Calculated properties

[PBE] Fe2Mo [P63/mmc] (remark: doubtful): DOS within ~0.4 eV of EF = 1.200 states/eV per atom, spin polarisation near the Fermi level = 10.34 %, largest single-site spin moment (m_max) = 1.203 μB
[PBEsol] Nb3TaO8 [C222], +1.5% shear strain between [100] and [001]: DOS within ~0.4 eV of EF = 0.202 states/eV per atom, energy relative to the unstrained structure = 1.237 meV/atom, shearing stress (τ) = 3.151 GPa
[PBEsol] Mn4Ni3Pd [Im-3m]: DOS within ~0.4 eV of EF = 0.802 states/eV per atom, largest single-site spin moment (m_max) = 3.271 μB
[MS2] CoNi3Si8 [Pm-3m], +1.6% biaxial strain in the (110) plane (remark: doubtful): DOS within ~0.4 eV of EF = 0.166 states/eV per atom
[r2SCAN+rVV10] Re2WTiTe8 [Pm], at 1.5 GPa: DOS within ~0.4 eV of EF = 0.397 states/eV per atom
[PBE] ordered Mo0.5W0.5N [P3m1], +1% biaxial strain in the (10-10) plane, other dimensions held: DOS within ~0.4 eV of EF = 0.478 states/eV per atom, energy relative to the unstrained structure = 5.604 meV/atom, average in-plane stress (σxx + σyy)/2 (tensile > 0) = 8.642 GPa
[rev-vdW-DF2] antimony [R-3m], started as P21/m (remark: doubtful): DOS within ~0.4 eV of EF = 0.471 states/eV per atom
[GFN1-xTB (tight binding)] NbWS2Se2 [Pm], -0.75% uniaxial strain along [010]: DOS within ~0.4 eV of EF = 0.527 states/eV per atom
[PBE] tin [Cmce]: DOS within ~0.4 eV of EF = 0.563 states/eV per atom
[r2SCAN] SnCu5O6 [P3m1]: DOS within ~0.4 eV of EF = 0.955 states/eV per atom
[PBEsol] RuCo2NiSi8 [Cmmm], -1% biaxial strain in the (001) plane: DOS within ~0.4 eV of EF = 0.324 states/eV per atom, energy relative to the unstrained structure = 2.251 meV/atom, average in-plane stress (σxx + σyy)/2 (tensile > 0) = -2.882 GPa
[PBE] W3ReS8 [P-6m2], at 1.5 GPa: DOS within ~0.4 eV of EF = 0.247 states/eV per atom
[PBE] In3Ga3N4As2 [P3m1], -1% biaxial strain in the (10-10) plane: DOS within ~0.4 eV of EF = 0.075 states/eV per atom, energy relative to the unstrained structure = 2.049 meV/atom, average in-plane stress (σxx + σyy)/2 (tensile > 0) = -1.819 GPa
[PBEsol] Ti6AlInC2 [Pmma], +1.5% biaxial strain in the (100) plane: DOS within ~0.4 eV of EF = 0.696 states/eV per atom, energy relative to the unstrained structure = 5.498 meV/atom, average in-plane stress (σxx + σyy)/2 (tensile > 0) = 4.830 GPa
[PBE] Li3CoF6 [R-3] (remark: doubtful): DOS within ~0.4 eV of EF = 0.434 states/eV per atom, spin polarisation near the Fermi level = -55.56 %, largest single-site spin moment (m_max) = 3.066 μB
[r2SCAN] Ta3Te4 [P63/m]: DOS within ~0.4 eV of EF = 0.344 states/eV per atom